Calculated properties

Q: What does PET-MAD give for monoclinic Lu4AgCu3O12 in Pm, #6?
A: The rise of pressure for each kelvin at fixed volume and 300 K by a learned potential is 3.52 MPa/K.